When Fe$_5$Si in P$\bar{3}$m1 is calculated with PBEsol, the formation energy from the elements is -0.26 eV atom⁻¹.
We ran r²SCAN on Ta$_8$Pt in I4/mmm and found that its formation energy from the elements is -0.21 eV atom⁻¹.
We ran r²SCAN on copper(II) hexafluorozirconate (CuZrF$_6$) in I4/m and found that its formation energy from the elements is -3.18 eV atom⁻¹.
When Ba$_2$TcO$_4$ in I4/mmm is calculated with TM (remark: doubtful: it includes the strain energy of another functional's geometry), the formation energy from the elements is -2.39 eV atom⁻¹.
When ZrCoNi in Cmcm is calculated with HSE06, the formation energy from the elements is -0.09 eV atom⁻¹.
We ran MACE-MPA-0 (machine-learned potential) on Ti$_4$MoCo in Cmmm and found that its formation energy from the elements is -0.17 eV atom⁻¹.
When Hf$_2$Te$_3$SeCl$_4$ in Cm is calculated with r²SCAN+D3(BJ), the formation energy from the elements is -1.36 eV atom⁻¹.
When Sr$_3$Mg$_2$P$_4$ in C2/m is calculated with vdW-DF-cx (remark: doubtful: it includes the strain energy of another functional's geometry), the formation energy from the elements is -1.03 eV atom⁻¹.
We ran PET-OMat-S (machine-learned potential) on CuCoSnS$_4$ in Imma and found that its formation energy from the elements is -0.38 eV atom⁻¹.
We ran HSE06 on ZrSi2-type hafnium digermanide (remark: doubtful: it includes the strain energy of another functional's geometry) and found that its formation energy from the elements is -0.52 eV atom⁻¹.
When MnNb$_4$ in C2/m is calculated with HSE06, the formation energy from the elements is 0.39 eV atom⁻¹.
We ran LDA on BaLi$_2$Pd in Cmcm (remark: doubtful: it includes the strain energy of another functional's geometry) and found that its formation energy from the elements is -0.29 eV atom⁻¹.
We ran PBEsol on SrAg$_2$Te$_2$ in C2/c and found that its formation energy from the elements is -0.63 eV atom⁻¹.
We ran AM05 on BaHfAs$_2$O$_8$ in P$\bar{3}$m1 (remark: doubtful: it includes the strain energy of another functional's geometry) and found that its formation energy from the elements is -2.15 eV atom⁻¹.
When ScNiO$_3$ in Pnma (spin-polarized, FM) is calculated with PBEsol, the formation energy from the elements is -2.24 eV atom⁻¹.
When Ta5Se4 in I4/m is calculated with HSE06, the formation energy from the elements is -0.60 eV atom⁻¹.
When Hg$_3$Bi$_3$Te$_5$Se in Cm is calculated with r²SCAN, the formation energy from the elements is -0.17 eV atom⁻¹.
We ran SCAN on Y$_2$Sc$_2$BiTe$_3$ in Cmmm (remark: doubtful: it includes the strain energy of another functional's geometry) and found that its formation energy from the elements is -1.23 eV atom⁻¹.
We ran vdW-DF3-opt1 on SnGeSeTe in R3m (remark: doubtful: it includes the strain energy of another functional's geometry) and found that its formation energy from the elements is -0.26 eV atom⁻¹.
We ran MACE-MPA-0 (machine-learned potential) on In$_4$AlP$_2$As$_3$ in R3m and found that its formation energy from the elements is -0.28 eV atom⁻¹.
When niobium gallium carbide (Nb$_2$GaC) in R$\bar{3}$m is calculated with r²SCAN, the formation energy from the elements is -0.55 eV atom⁻¹.
When Ge6Se5Te in C2/m is calculated with LDA (remark: doubtful: it includes the strain energy of another functional's geometry), the formation energy from the elements is -0.22 eV atom⁻¹.
When V$_5$TaSiC$_3$ in P3m1 is calculated with PBEsol, the formation energy from the elements is -0.27 eV atom⁻¹.
When CaFeNiSi2 in F222 is calculated with r²SCAN+rVV10, the formation energy from the elements is -0.49 eV atom⁻¹.
When CuIn3As2S2 in P-4m2 is calculated with PET-MAD-S 1.6 (machine-learned potential), the formation energy from the elements is -0.50 eV atom⁻¹.
When MgNiZn$_{10}$ in Imm2 is calculated with HSE06 (remark: doubtful: it includes the strain energy of another functional's geometry), the formation energy from the elements is -0.06 eV atom⁻¹.
When AgCo2AlTe4 in I-42m is calculated with r²SCAN+rVV10 (remark: not the ground state; doubtful), the formation energy from the elements is 0.04 eV atom⁻¹.
When Sb4TeSe3Br4 in P3m1 is calculated with r²SCAN+D4, the formation energy from the elements is -0.53 eV atom⁻¹.
When Nb$_5$Ir$_4$Pd in P4/mmm is calculated with revTPSS (remark: doubtful: it includes the strain energy of another functional's geometry), the formation energy from the elements is -0.50 eV atom⁻¹.
When ScTiRu in P-62m is calculated with PBEsol, the formation energy from the elements is -0.37 eV atom⁻¹.
We ran r²SCAN on MgNbRuAl in F$\bar{4}$3m and found that its formation energy from the elements is -0.39 eV atom⁻¹.
We ran SG4 on Cd6HgSe7 in R3m (remark: doubtful: it includes the strain energy of another functional's geometry) and found that its formation energy from the elements is -0.48 eV atom⁻¹.